Within r2SCAN+rVV10, the F-decorated V_S near the interface between amorphous HfO$_2$ and monolayer WS$_2$ (located in the single layer of WS$_2$, 1.5 Å off interface #1) (remark: one site in one model; includes a wider rearrangement of the stack; its depth differs with its charge; not checked against measurements) is found to have a binding energy (positive if bound) relative to interstitial F 0.9 Å into the amorphous HfO2 (Fermi level at the CBM of monolayer WS2) of -1.13 eV.